First-principles data

With r2SCAN+rVV10, we obtain for an O atom (in a molecule with no bond to the surface; bonded to H and O; accepting an H bond from O, donating an H bond to O) of intact adsorbed H2O2 on (101) surface of α-cristobalite SiO2 with a single-silanol density of 4.9 nm⁻² (areal coverage of 0.61 per square nanometer) an O-H bond distance of 0.99 Å, a d_O-O of 1.45 Å, a H···acceptor distance of the hydrogen bond accepted from O of 1.80 Å, a H-to-acceptor separation in the H bond donated to oxygen of 1.66 Å and a z − z(top heavy atom of the adsorbate-free surface) of 1.5 Å.